DFT results

Q: What does PBE+D3(BJ) give for NbWTe4 (space group Cm)?
A: The electronic density of states near the Fermi level (within about 0.2 eV) is 0.516 states/eV per atom.